Simulation summary

We ran PBEsol on HSE06 geometries on the vacancy–titanium complex (Va_Mg–Ti_Mg) in rock-salt magnesium oxide (charge +1, spin 1/2, about Cs symmetry, nucleus: Mg with 6 O at 2.01 to 2.23 Å, 2.23 Å from the atom with the most spin) (remark: HSE06, which gave the structure, may spread the hole too far; the isotropic part lacks core polarization) and found that its isotropic HFCC of magnesium-25 is 2.73 MHz and its anisotropic ²⁵Mg hyperfine coupling constant b (A∥ = a + 2b) is -0.47 MHz.